First-principles data

Task: estimate the r2SCAN result for an isolated Ag solute atom in HfMo7 (C2/m).
Answer: Mo-site substitutional solution enthalpy of Ag 2.00 eV, heat of solution of silver on the molybdenum sublattice at the solubility limit 2.00 eV and misfit volume of substitutional silver on the molybdenum sublattice 1.7 Å³